compound & space group & theory & remark & calculated smallest valence-to-conduction band separation at the same k-point [eV] \\
\hline
InDyNa2Se4 & R-3m & DFT-HSE06 & 4f levels left out & 2.41 \\
Sr14O30 & P-1 & DFT-r2SCAN & - & 0.75 \\